First-principles data

| crystal | case | method | remark | result |
|---|---|---|---|---|
| the aqueous cleavage of the W-O bond of WO2(OH)-OWO2OH (a cluster model of WO3) by water | 2 further explicit waters, in pure water, hydrolysis | ωB97M-V/SMD//B3LYP-D4 | this method missed its lab check; the change with temperature is unreliable; rough, as its top isn't a saddle; the metal has fewer neighbors than in many solids, so may react far more easily than its film; the metal may hold too few waters; ωB97M-V's barriers on metals are below measured ones; forms with a further bridge, which can be much lower, were left out | Gibbs energy barrier at 80 °C (largest rise from the reactants or any minimum reached first) 24.6 kJ/mol; log10 of the Eyring rate per bond in s⁻¹ (80 °C, in pure water) 9.2; Gibbs energy barrier at 160 °C (largest rise from the reactants or any minimum reached first) 25.5 kJ/mol; log10 of the Eyring rate per bond in s⁻¹ (160 °C, in pure water) 9.9 |
| loss of one H atom from adsorbed CH₃CH(CH₃)CH₃ to the surface, forming CH₃CH(CH₂)CH₃* and H*, on Al-terminated NiAl(100) | - | r2SCAN+rVV10//rev-vdW-DF2 | the same calculation in rev-vdW-DF2 missed its lab check | activation barrier from the adsorbed reactant 1.06 eV; energy of the transition state relative to the gas-phase reactant 0.67 eV |